Simulation summary

- monoclinic ordered RuSe<sub>1.5</sub>S<sub>0.5</sub> (space group P2<sub>1</sub>): hybrid DFT (HSE06) atomic volume 17 Å^3/atom
- (001) tetragonal LaZrAs surface (space group P4/nmm): DFT (r2SCAN) surface energy per unit area 0.7 J/m²
- rhombohedral BaHfF<sub>6</sub> (space group R-3): hybrid DFT (HSE06) calculated electronic band gap 9.7 eV
- triclinic Cs<sub>8</sub>Zr<sub>3</sub>Ti<sub>11</sub>GeTaAsO<sub>35</sub> (space group P1): DFT (r2SCAN) atomic volume 18 Å^3/atom
- Cs24Sn7As2Te23 (space group P1), (010) surface: DFT (r2SCAN) surface energy per unit area 0.2 J/m²
- SnGe9 (space group I-4), (301) surface: r2SCAN+rVV10 surface energy per unit area 1.2 J/m²
- tetragonal Mg<sub>4</sub>Pd<sub>7</sub>Bi (space group P4/nmm): DFT-PBEsol formation energy -0.5 eV atom⁻¹
- tetragonal Pr<sub>5</sub>Pt<sub>2</sub>Bi (space group I4/mcm), H interstitial: DFT-PBEsol (remark: 4f moments left out) binding energy (BE) of one additional H atom 0.93 eV, lattice volume expansion due to a single hydrogen interstitial 3.9 Å^3, M<sub>tot</sub>(host cell + one H atom) − M<sub>tot</sub>(host cell) 0.00 μB